Simulation summary

| crystal | system | functional | ¹⁷O Fermi contact term [MHz] | ¹⁷O anisotropic hfi parameter (A∥ − a)/2 [MHz] | ¹⁷O NQCC [MHz] | spin-up minus spin-down electron count in the atom's Voronoi cell [electrons] |
|---|---|---|---|---|---|---|
| monoclinic HfO2 | defect pair of a Si atom occupying a Hf lattice site and a Nb atom occupying a Hf lattice site (Si_Hf–Nb_Hf), charge 0, spin 1/2, about C1 symmetry, nucleus: O with 2 Hf at 2.04 to 2.10 Å and 1 Nb at 2.07 Å, 2.07 Å from the atom with the most spin | DD-PBE0 on HSE06 geometries | 3.31 | -3.43 | -1.48 | 0.034 |